Calculated properties

crystal & case & functional & remark & result \\
\hline
amorphous Ta$_2$O$_5$ with 4.7 OH groups/nm² & N atom (in C8H19N2Ta; bonded to 2 C and Ta) of the adsorbed product of the step O-H* + O-Ta(NtBu)(NEt2)2* → (O)2Ta(NtBu)(NEt2)* + HNEt2 (earlier: Ta(NtBu)(NEt2)3 binds at O-H and loses NEt2 as HNEt2), at a coverage of 0.79/nm² & PBEsol ΔSCF on r²SCAN+rVV10 geometries & its lab check passed, but had no case like this; one small patch, and a learned potential made the glass; the surface is metastable, as it has a lower form; the product may have lower forms & N 1s core-level binding energy (CLBE, from the surface's pre-adsorption vacuum level, aligned to one measured peak) 402.59 eV \\
bare β-Ga$_2$O$_3$ (010) surface & N atom (in C2H6N; bonded to 2 C, and to 2 Ga of the surface) of the adsorbed product of the step Hf(NMe2)4 → Hf(NMe2)3* + NMe2*, at a coverage of 0.73/nm² & r²SCAN ΔSCF on r²SCAN+rVV10 geometries & its lab check passed, but had no case like this; the surface is metastable, as it has a lower form; the product may have lower forms & N 1s core-level binding energy (CLBE, from the surface's pre-adsorption vacuum level, aligned to one measured peak) 404.85 eV \\
m-ZrO$_2$(010) with TiN(001) top and bottom electrodes and 5.5 additional O atoms per nm² & N atom (bonded to 1 C at 1.32 Å and 5 Ti at 2.26 to 2.46 Å; bonded to the added C; in the electrode's outer plane) at interstitial C (1.3 Å outside the electrode's outer plane) in a stack & LAK ΔSCF on r²SCAN geometries & atoms' shifts narrowly missed their lab check; one small model of the interface & N 1s CEBE (zero at E$_F$, scale calibrated to one measured line) 398.00 eV; N 1s binding energy shift with respect to the average peak position within the electrode without the defect 0.88 eV \\
hydroxyl-terminated monoclinic HfO$_2$ ($\bar{1}$11) (terminal OH: 2.3 nm⁻², bridging OH: 2.3 nm⁻², H$_2$O: 2.3 nm⁻²) & N atom (in C12H33HfN4; bonded to 2 C and Hf, and to Hf of the surface) of reacted Hf(NEtMe)4 (turned into C12H33HfN4 (with H from the slab, on Hf and O)), at a coverage of 0.76/nm² & HSE06 ΔSCF on r²SCAN+rVV10 geometries & its lab check passed, but had no case like this; other products may be lower & N 1s core-level binding energy (CLBE, from the surface's pre-adsorption vacuum level, aligned to one measured peak) 402.70 eV \\
bare β-Si$_3$N$_4$ (0001) surface & surface N atom (bonded to 2 Si, and to W of the adsorbate; 0.2 Å below the adsorbate-free surface's top heavy atom; one of 3 alike) beside intact adsorbed W(NtBu)2(NMe2)2, at a coverage of 0.67/nm² & HSE06 ΔSCF on r²SCAN+rVV10 geometries & its lab check passed, but had no case like this; the surface is metastable, as it has a lower form; partly dissociated, with a bond stretched by over 18% & N 1s core-level binding energy (CLBE, from the surface's pre-adsorption vacuum level, aligned to one measured peak) 401.89 eV; nitrogen 1s core-electron binding energy shift (ΔCEBE) from the same level in the substrate -0.77 eV \\
clean Cu(111) surface & N atom (in H3N2; bonded to H and N, and to 2 Cu of the surface) of the adsorbed product of the step N2H4 → NHNH2* + H* (N2H4 dissociates at a bond to H), at a coverage of 1.14/nm² & RPBE ΔSCF on r²SCAN+rVV10 geometries & the product may have lower forms & binding energy of the N 1s photoemission line (zero at the Fermi level, calibrated using one measured line) 398.64 eV \\
p(2×2)-O/Ir(111) (0.25 ML, fcc hollow) & N atom (bonded to H and 2 C, and to Ir of the surface; donating an H bond to O) of intact adsorbed HNEt2, at a coverage of 0.98/nm² & PBEsol ΔSCF on r²SCAN+rVV10 geometries & its lab check passed, but had no case like this & binding energy of the N 1s photoemission line (zero at the Fermi level, calibrated using one measured line) 399.43 eV \\
bare ($\bar{1}$11) surface of monoclinic ZrO$_2$ & N atom (bonded to 2 C and Si, and to Zr of the surface) of intact adsorbed SiH2(NEt2)2, at a coverage of 0.75/nm² & HSE06 ΔSCF on r²SCAN+rVV10 geometries & its lab check passed, but had no case like this & N 1s core-level binding energy (CLBE, from the surface's pre-adsorption vacuum level, aligned to one measured peak) 403.68 eV \\
clean Ni(111) surface & N atom (in C6H18N3Ti; bonded to 2 C and Ti, and to Ni of the surface) of the adsorbed product of the step Ti(NMe2)4 → Ti(NMe2)3* + NMe2*, at a coverage of 1.20/nm² & RPBE ΔSCF on r²SCAN+rVV10 geometries & its lab check passed, but had no case like this; the product may have lower forms & binding energy of the N 1s photoemission line (zero at the Fermi level, calibrated using one measured line) 398.34 eV \\
bare C54-TiSi2(001) & N atom (in C9H17N2Zr; bonded to 2 C and Zr, and to Ti of the surface) of reacted ZrCp(NMe2)3 (split into C9H17N2Zr (on Si and Ti) and C2H6N (on Ti)), coverage 0.64 per nm² & RPBE ΔSCF on r²SCAN+rVV10 geometries & its lab check passed, but had no case like this; the thin slab distorts; the surface is metastable, as it has a lower form; other products may be lower & binding energy of the N 1s photoemission line (zero at the Fermi level, calibrated using one measured line) 398.37 eV \\
pristine p(2×2)-reconstructed Si(100) with buckled dimers & N atom (bonded to 2 C and Ta) of intact adsorbed Ta(NtBu)(NEt2)3, at a coverage of 0.42/nm² & r²SCAN ΔSCF on r²SCAN+rVV10 geometries & its lab check passed, but had no case like this; at best metastable, as a reacted form is lower & N 1s core-level binding energy (CLBE, from the surface's pre-adsorption vacuum level, aligned to one measured peak) 403.31 eV \\
Mo(110)-(2×1) with 0.5 ML of O in threefold hollow sites & N atom (in C8H21N2Si; bonded to H, C and Si) of reacted SiH2(NHtBu)2 (split into C8H21N2Si (on O) and H (on Mo)), at a coverage of 0.55/nm² & PBEsol ΔSCF on r²SCAN+rVV10 geometries & its lab check passed, but had no case like this; other products may be lower & binding energy of the N 1s photoemission line (zero at the Fermi level, calibrated using one measured line) 398.57 eV \\